compound; method; remark; result
AlH2(CH3)* → AlH(CH3)* + H* on the Al-terminated D0₂₃ ZrAl3(110) surface; rev-vdW-DF2; -; "stretched Al-H bond length in the TS geometry (bond breaking) 3.09 Å; modulus of the imaginary harmonic frequency of the transition structure on a rigid slab 263 cm⁻¹; total net Bader charge of the adsorbed species in the TS geometry -1.23 e; zero-point energy correction to the forward activation energy -0.07 eV"
C adatom on Ta(100); RPBE; not checked against measurements; energy of adsorption from the free atom (negative for stable adsorption) -8.983 eV